HfInTi$_{2}$ [P4/mmm, No. 123], neutral hafnium-on-indium antisite, vs. pure elements, 32 atoms/cell; MACE-MPA-0 (machine-learned potential); formation energy E$_{f}$ 0.75 eV
AlFe$_{4}$Si$_{3}$ [P4/mmm, No. 123], tin on the aluminum site, 1/4 substitution; optB88-vdW (remark: doubtful: it includes the strain energy of another functional's geometry); ΔE$_{sub}$ 2.88 eV